Simulation summary

When an O atom (bonded to 3 In and 1 Ga; 3.55 Å from the defect) at interstitial H (charge +1; as a hydroxyl; nearest metals Ga at 2.4 Å, In at 2.7 Å, Ga at 2.8 Å, Ga at 3.0 Å and In at 3.2 Å) in indium gallium oxide (amorphous, 2 In per 1 Ga) is calculated with r2SCAN (remark: such values missed their lab check; a learned potential made the glass), the ¹⁷O C_Q is -3.28 MHz and the η_Q is 0.56.
We ran harmonic transition-state theory on optB88-vdW//rev-vdW-DF2 on I elimination from adsorbed cyclo[CH(SiI₃)CHCHCHCH] to adsorbed cyclo[CH(SiI₂)CHCHCHCH] plus adsorbed I on the Si-terminated TaSi₂(10-12) surface (remark: the same calculation in rev-vdW-DF2 missed its lab check on barriers) and found that its lg(k_fwd/s⁻¹) at 200 °C is 4.2, its lg(k_fwd/s⁻¹) at 300 °C is 5.7, its lg(k_fwd/s⁻¹) at 400 °C is 6.8 and its log10 of the reaction probability per incident gas molecule at 300 °C is -1.8.
When the gas-phase reaction Si3H8 + HF → SiH2(SiH3)F + SiH4 is calculated with ωB97M-V//PBE0-D3(BJ) (remark: not checked against measurements), the molar enthalpy of reaction, Δ_rH_m, at 298 K is -115.9 kJ/mol, the Gibbs free energy of reaction at 298 K and 1 bar is -116 kJ/mol, the Gibbs free energy of reaction at 500 K and 1 bar is -115 kJ/mol and the Gibbs free energy of reaction at 700 K and 1 bar is -115 kJ/mol.
When a restructured bare (001) surface of monoclinic HfO₂ following uptake of 11.4 HBr per nm² (cell area 1.05 nm²) is calculated with r²SCAN+rVV10 (remark: a rebuilt layer, which a real surface needn't reach; from a provisional projection), the initial-state average ICOHP of the back bonds to Hf left unbroken, for surface O that gains 1 added H neighbors is -5.26 eV and the final-state average ICOHP of the unbroken back bonds to Hf of surface O atoms having 1 added H neighbours is -4.22 eV.